Lu4O5 (I4cm) was studied in r2SCAN (remark: the magnetic order is undecided), where its net magnetization equals 0.11 μ_B/atom.

Within r2SCAN, CoPdSr (#62) is found to have a net magnetization of 0.00 μ_B/atom.

SrCaS2 (P4/nmm) was studied in r2SCAN, where its net magnetization equals 0.00 μ_B/atom.

Within r2SCAN, HfNb2S (#129) is found to have a net magnetization of 0.00 μ_B/atom.

AsBSi2 (#122) was studied in r2SCAN, where its net magnetization equals 0.00 μ_B/atom.

NiScSe (#164) was studied in r2SCAN+rVV10 (remark: the magnetic order is undecided), where its net magnetization equals 0.00 μ_B/atom.

gamma2-Mn5Al8 (R3m) was studied in r2SCAN, where its net magnetization equals 0.28 μ_B/atom.

AlV8N9 (P63/mmc) was studied in r2SCAN, where its net magnetization equals 0.00 μ_B/atom.

ordered Cd0.5Zn0.5Te (#122) was studied in r2SCAN+rVV10, where its net magnetization equals 0.00 μ_B/atom.

Within r2SCAN+U+rVV10, CoFO4S (#2) is found to have a net magnetization of 0.00 μ_B/atom.

Within r2SCAN, Cr3Sn4Ti8V (#215) is found to have a net magnetization of 0.06 μ_B/atom.

Ag2Zn2SiO5 (P1) was studied in r2SCAN, where its net magnetization equals 0.00 μ_B/atom.

Within r2SCAN+rVV10, GaSi2Sb (P3) is found to have a net magnetization of 0.00 μ_B/atom.

Cu2O6RuZr (#10) was studied in r2SCAN, where its net magnetization equals 0.04 μ_B/atom.

Within r2SCAN+rVV10, Fe5AsN4 (I-4) is found to have a net magnetization of 0.00 μ_B/atom.

Within r2SCAN, HfO5Sr3 (#123) is found to have a net magnetization of 0.00 μ_B/atom.

HgRb2Sn (#63) was studied in r2SCAN, where its net magnetization equals 0.00 μ_B/atom.

Within r2SCAN, IrNi6 (#5) is found to have a net magnetization of 0.76 μ_B/atom.

HfMn4Nb (#186) was studied in r2SCAN, where its net magnetization equals 0.00 μ_B/atom.

Mn5Al2Si3 (C2/m) was studied in r2SCAN, where its net magnetization equals 0.00 μ_B/atom.

Within r2SCAN, Ir8Mn (#139) is found to have a net magnetization of 0.13 μ_B/atom.

Within r2SCAN, FePd2Te2 (#11) is found to have a net magnetization of 0.62 μ_B/atom.

MoNb2O6 (#11) was studied in r2SCAN, where its net magnetization equals 0.00 μ_B/atom.

O10SSc2Se2Zr5 (#160) was studied in r2SCAN+rVV10, where its net magnetization equals 0.00 μ_B/atom.